Computed values

PBEsol ΔSCF on r2SCAN+rVV10 geometries predicts that a C atom (in C12H30N4W; bonded to N and 3 C; C-N 1.44 Å, C-C 1.53 to 1.54 Å) of reacted W(NtBu)2(NMe2)2 (turned into C12H31N4OW (with OH from the slab, on Hf and O)) on hydroxylated (-111) surface of monoclinic HfO2 with 2.3 terminal and 2.3 bridging OH groups per nm² (areal coverage of 0.57 per square nanometer) (remark: its lab check passed, but had no case like this; other products may be lower) has a BE(C 1s) relative to E_vac of the surface prior to adsorption (single-line experimental calibration) of 291.40 eV.